First-principles data

- ZnInGaO$_{4}$ (space group R3m), zirconium on the gallium site, ordered approximant, net defect charge +1 e, 1×10²⁶ defects/m³, e-ph scattering omitted: HSE06 (partly with r2SCAN force constants) + T-matrix and Boltzmann transport (remark: the same calculation in r2SCAN missed its lab check on dopants that give free carriers; the defect's scattering is probably a little low; the real, disordered material conducts heat much less well) mode-averaged phonon-defect scattering rate at 0.5 THz with only the interatomic force constants (IFCs) perturbed 0.0043 ns⁻¹
- 4H-SiC, Mn on C's site, 4H polytype, quasi-cubic (k) C site, charge +1, 2 unpaired electrons, Mn relaxed off the site, like an interstitial beside a vacancy, no free-carrier scattering, 1e20 defects/cm³: PBEsol (partly with r2SCAN force constants) + T-matrix and Boltzmann transport (remark: the same calculation in r2SCAN missed its lab check on dopants that give free carriers; the defect's scattering is probably a little low; leaves out scattering by the defect's spin or reorientation; from a small supercell, whose images affect the defect strongly) mode-averaged phonon-defect scattering rate at 2 THz with only the interatomic force constants (IFCs) perturbed 0.51 ns⁻¹, mode-averaged phonon-defect scattering rate at 3 THz with only the interatomic force constants (IFCs) perturbed 3.1 ns⁻¹, mode-averaged phonon-defect scattering rate at 4 THz with only the interatomic force constants (IFCs) perturbed 14 ns⁻¹, mode-averaged phonon-defect scattering rate at 6 THz with only the interatomic force constants (IFCs) perturbed 200 ns⁻¹, mode-averaged phonon-defect scattering rate at 8 THz with only the interatomic force constants (IFCs) perturbed 170 ns⁻¹, mode-averaged phonon-defect scattering rate at 12 THz with only the interatomic force constants (IFCs) perturbed 150 ns⁻¹
- InP, potassium on the indium site, 1×10²⁰ cm⁻³ defects in the -2 charge state, K displaced from the lattice site on relaxation, without phonon–carrier scattering: PBEsol (partly with r2SCAN force constants) + T-matrix and Boltzmann transport (remark: the same calculation in r2SCAN missed its lab check on dopants that give free carriers; the defect's scattering is probably a little low) mode-averaged phonon-defect scattering rate at 0.5 THz with only the interatomic force constants (IFCs) perturbed 0.42 ns⁻¹, mode-averaged phonon-defect scattering rate at 1 THz with only the interatomic force constants (IFCs) perturbed 170 ns⁻¹, mode-averaged phonon-defect scattering rate at 1.5 THz with only the interatomic force constants (IFCs) perturbed 98 ns⁻¹, mode-averaged phonon-defect scattering rate at 2 THz with only the interatomic force constants (IFCs) perturbed 77 ns⁻¹, mode-averaged phonon-defect scattering rate at 3 THz with only the interatomic force constants (IFCs) perturbed 20 ns⁻¹
- α-Ga$_{2}$O$_{3}$, interstitial silicon atom, 1×10²⁰ cm⁻³ of defects in the +4 charge state, neglecting phonon-carrier scattering: HSE06 (partly with r2SCAN force constants) + T-matrix and Boltzmann transport (remark: the same calculation in r2SCAN missed its lab check on dopants that give free carriers; the defect's scattering is probably a little low) mode-averaged phonon-defect scattering rate at 1.5 THz with only the interatomic force constants (IFCs) perturbed 16 ns⁻¹, mode-averaged phonon-defect scattering rate at 2 THz with only the interatomic force constants (IFCs) perturbed 54 ns⁻¹, mode-averaged phonon-defect scattering rate at 3 THz with only the interatomic force constants (IFCs) perturbed 320 ns⁻¹, mode-averaged phonon-defect scattering rate at 4 THz with only the interatomic force constants (IFCs) perturbed 200 ns⁻¹, mode-averaged phonon-defect scattering rate at 6 THz with only the interatomic force constants (IFCs) perturbed 200 ns⁻¹, mode-averaged phonon-defect scattering rate at 8 THz with only the interatomic force constants (IFCs) perturbed 260 ns⁻¹
- ZnO, bromine on the oxygen site, 1×10²⁰ cm⁻³ of defects in the +1 charge state, neglecting phonon-carrier scattering: PBEsol (partly with r2SCAN force constants) + T-matrix and Boltzmann transport (remark: the same calculation in r2SCAN missed its lab check on dopants that give free carriers; the defect's scattering is probably a little low; the longest shear waves are probably too slow) mode-averaged phonon-defect scattering rate at 0.5 THz with only the interatomic force constants (IFCs) perturbed 0.012 ns⁻¹, mode-averaged phonon-defect scattering rate at 1 THz with only the interatomic force constants (IFCs) perturbed 0.26 ns⁻¹
- AlN, iridium on the aluminum site, q = -1, S = 3/2, without phonon–carrier scattering, n$_{def}$ = 1×10²⁰ cm⁻³: r2SCAN + T-matrix and Boltzmann transport (remark: this method missed its lab check on dopants that give free carriers; the defect's scattering is probably a little low; leaves out scattering by the defect's spin or reorientation) mode-averaged phonon-defect scattering rate at 2 THz with only the interatomic force constants (IFCs) perturbed 0.58 ns⁻¹, mode-averaged phonon-defect scattering rate at 3 THz with only the interatomic force constants (IFCs) perturbed 4.6 ns⁻¹, mode-averaged phonon-defect scattering rate at 4 THz with only the interatomic force constants (IFCs) perturbed 110 ns⁻¹, mode-averaged phonon-defect scattering rate at 6 THz with only the interatomic force constants (IFCs) perturbed 100 ns⁻¹, mode-averaged phonon-defect scattering rate at 8 THz with only the interatomic force constants (IFCs) perturbed 120 ns⁻¹, mode-averaged phonon-defect scattering rate at 12 THz with only the interatomic force constants (IFCs) perturbed 110 ns⁻¹
- alpha-Al$_{2}$O$_{3}$, selenium on the oxygen site, q = +4, Se relaxed off-site to a vacancy–interstitial-like geometry, no electron–phonon scattering, defect density 1e20 cm⁻³: r2SCAN + T-matrix and Boltzmann transport (remark: this method missed its lab check on dopants that give free carriers; the defect's scattering is probably a little low) mode-averaged phonon-defect scattering rate at 2 THz with only the interatomic force constants (IFCs) perturbed 3.0 ns⁻¹, mode-averaged phonon-defect scattering rate at 3 THz with only the interatomic force constants (IFCs) perturbed 16 ns⁻¹, mode-averaged phonon-defect scattering rate at 4 THz with only the interatomic force constants (IFCs) perturbed 69 ns⁻¹, mode-averaged phonon-defect scattering rate at 6 THz with only the interatomic force constants (IFCs) perturbed 380 ns⁻¹, mode-averaged phonon-defect scattering rate at 8 THz with only the interatomic force constants (IFCs) perturbed 370 ns⁻¹, mode-averaged phonon-defect scattering rate at 12 THz with only the interatomic force constants (IFCs) perturbed 300 ns⁻¹